Computed values

Task: estimate the LAK on r²SCAN geometries result for a Ga atom (bonded to 5 O; 3.25 Å from the defect) at interstitial H (charge -1; as a hydroxyl; nearest metals Zn at 2.3 Å, Zn at 2.5 Å, Zn at 2.6 Å, In at 2.7 Å and Ga at 3.3 Å) in amorphous InGaZnO4 (remark: such values missed their lab check; a learned potential made the glass; it may ionize in a larger cell; metals trap two of the electrons, and in HSE06 such forms are almost never as stable as charge +1).
Answer: quadrupole coupling C_Q of ⁷¹Ga 11.3 MHz